{"compound": "Ag4TeSe5", "space_group": "I4/m", "method": "r²SCAN", "root-mean-square Fermi velocity [10⁵ m/s]": 5.47}
{"compound": "Ca3InN3", "space_group": "P63/m", "method": "HSE06", "formation energy [eV per atom]": -0.52}